Calculated properties

- Sn$_{2}$CO$_{6}$ [C2]: MS2 theoretical smallest direct gap 1.940 eV
- Ge$_{2}$Si [P3m1]: DFT-PBE lattice constant a 3.987 Å, lattice constant c 19.75 Å, density 4.235 g/cm³, mean distance to the nearest neighbour 2.444 Å